First-principles data

crystal, case, method, remark, shortest In–P bond length [Å], In-P bond length (max) [Å], substrate–adsorbate bond distance d(In–O) [Å]
bare InP(110), "surface In atom (bonded to 3 P, and to O of the adsorbate; 0.3 Å below the adsorbate-free surface's top heavy atom) beside reacted RuO4 (split into O3Ru (on In and P) and O (on In and P)), coverage 0.68 per nm²", r²SCAN+rVV10, other products may be lower, 2.51, 2.60, 2.29